Calculated properties

## H2* → 2 H* on H-precovered Mo(110) (8.0 H/nm²), 1.12 nm² cell
optB88-vdW//rev-vdW-DF2 results
remark: the same calculation in rev-vdW-DF2 missed its lab check on clean surfaces' barriers; it may split as it lands
barrier height from the adsorbed reactant to the transition state: 0.08 eV

## the reaction Ru(PhEt)(chd)* → Ru(chd)* + PhEt* on Ru(0001) precovered with 10.1 H per nm², 1.59 nm² cell, PhEt: ethylbenzene, chd: 1,3-cyclohexadiene
rev-vdW-DF2 results
remark: this method missed its lab check on clean surfaces' barriers; the search may have missed a lower arrangement of the layer; the path may rise further; only an estimate, as no saddle converged
barrier height from the adsorbed reactant to the transition state: 1.36 eV